| compound | space group | system | functional | remark | axial ⁹¹Zr hyperfine coupling b (A∥ = a + 2b) [MHz] |
|---|---|---|---|---|---|
| monoclinic ZrO2 | P21/c | Al on Zr's site next to Al on Zr's site, charge -1, spin 1/2, about C1 symmetry, nucleus: Zr with 7 O at 2.09 to 2.25 Å, 4.0 Å from the atom with the most spin | r2SCAN on HSE06 geometries | this charge is never the stable one; the isotropic part lacks core polarization; in a test radical the isotropic part was over 25% off the all-electron value | -0.81 |